{"compound": "GaInPSb", "space_group": "P222₁", "method": "HSE06 hybrid DFT", "highest zone-centre vibration of the computed cell [cm⁻¹]": 304.4}
{"compound": "NaLiH4O2BrI", "space_group": "Pm", "method": "r²SCAN+D3(BJ)-ATM", "highest zone-centre vibration of the computed cell [cm⁻¹]": 3565}
{"compound": "YSbS4", "space_group": "P2/m", "method": "r²SCAN+D3(BJ)", "highest zone-centre vibration of the computed cell [cm⁻¹]": 319.5}
{"compound": "Sr2GaSi", "space_group": "C2", "method": "MACE-MPA-0 (machine-learned potential)", "highest zone-centre vibration of the computed cell [cm⁻¹]": 217.2}
{"compound": "LaYCu2O6", "space_group": "R32", "method": "r2SCAN meta-GGA", "highest zone-centre vibration of the computed cell [cm⁻¹]": 602.5}
{"compound": "AuAgMgGeS₄", "space_group": "I4̄", "method": "MACE-MPA-0 (machine-learned potential)", "highest zone-centre vibration of the computed cell [cm⁻¹]": 323.9}
{"compound": "RbAsCl2F2", "space_group": "C2", "method": "DFT (PBEsol)", "highest zone-centre vibration of the computed cell [cm⁻¹]": 644.3}
{"compound": "PbZn3TeSSe2", "space_group": "Cm", "method": "r2SCAN meta-GGA", "highest zone-centre vibration of the computed cell [cm⁻¹]": 274.0}
{"compound": "NiCN₂", "space_group": "R3̄m", "system": "-4.5% (0001) biaxial strain, out-of-plane dimension fixed", "method": "r2SCAN meta-GGA", "highest zone-centre vibration of the computed cell [cm⁻¹]": 2193}
{"compound": "Y3AlSe2", "space_group": "C2/m", "method": "PET-MAD-S 1.6 (machine-learned potential)", "highest zone-centre vibration of the computed cell [cm⁻¹]": 309.0}
{"compound": "SiGeO₄", "space_group": "I4̄", "method": "DFT (PBEsol)", "highest zone-centre vibration of the computed cell [cm⁻¹]": 1072, "energy of mixing from SiO2 and GeO2 in the I-42d structure [meV/atom]": 12.08}
{"compound": "B1 ZnO", "method": "rev-vdW-DF2", "highest zone-centre vibration of the computed cell [cm⁻¹]": 503.4}
{"compound": "Ga₃AlZn₂O₈", "space_group": "R3̄m", "method": "r2SCAN meta-GGA", "highest zone-centre vibration of the computed cell [cm⁻¹]": 724.6, "energy of mixing from ZnGa2O4 and ZnAl2O4 in the Fd-3m structure [meV/atom]": 5.536}
{"compound": "Ir₅Fe", "space_group": "Cmmm", "system": "ε_[100] = +1.2%, uniaxial", "method": "PET-OMat-S (machine-learned potential)", "highest zone-centre vibration of the computed cell [cm⁻¹]": 208.0, "energy relative to the unstrained cell [meV/atom]": 2.052, "uniaxial stress, positive in tension [GPa]": 3.874}
{"compound": "ScIn3N4", "space_group": "P-43m", "method": "SevenNet-0 (machine-learned potential)", "highest zone-centre vibration of the computed cell [cm⁻¹]": 582.4, "energy of mixing from InN and ScN in the F-43m structure [meV/atom]": 2.798}
{"compound": "PbPtMg₂Sr", "space_group": "Fmm2", "method": "PET-MAD-S 1.6 (machine-learned potential)", "highest zone-centre vibration of the computed cell [cm⁻¹]": 279.6}
{"compound": "V₂BiLaO₈", "space_group": "I4̄m2", "method": "DFT (PBEsol)", "highest zone-centre vibration of the computed cell [cm⁻¹]": 872.2, "energy of mixing from BiVO4 and LaVO4 in the I41/amd structure [meV/atom]": 5.299}
{"compound": "CsBeBrCl2", "space_group": "Cc", "method": "r2SCAN meta-GGA", "highest zone-centre vibration of the computed cell [cm⁻¹]": 600.6, "energy of mixing from CsBeCl3 and CsBeBr3 in the Cmc21 structure [meV/atom]": 1.416}
{"compound": "VHfI₆", "space_group": "C2/m", "system": "ε_biax = +0.75% in the (0001) plane", "method": "rVV10", "highest zone-centre vibration of the computed cell [cm⁻¹]": 203.2, "largest spin moment on one atom [μB]": 2.495, "energy relative to the unstrained cell [meV/atom]": 0.422, "mean in-plane stress, positive in tension [GPa]": 0.242}
{"compound": "CaBaSbH", "space_group": "P6̄m2", "method": "SevenNet-0 (machine-learned potential)", "highest zone-centre vibration of the computed cell [cm⁻¹]": 772.3}
{"compound": "YBO₂S", "space_group": "Cmc2₁", "method": "r²SCAN+D3(BJ)", "highest zone-centre vibration of the computed cell [cm⁻¹]": 1510}
{"compound": "Cs3Rb3ZnHg2Te3", "space_group": "Imm2", "method": "r2SCAN meta-GGA", "highest zone-centre vibration of the computed cell [cm⁻¹]": 79.08, "energy of mixing from CsRbHgTe and CsRbZnTe in the F-43m structure [meV/atom]": 0.002}
{"compound": "CaKI₃", "space_group": "Cmcm", "method": "vdW-DF-C09", "highest zone-centre vibration of the computed cell [cm⁻¹]": 204.5}
{"compound": "PbCd4Te4Se", "space_group": "Imm2", "method": "PET-MAD-S 1.6+D3(BJ) (machine-learned potential)", "highest zone-centre vibration of the computed cell [cm⁻¹]": 171.1}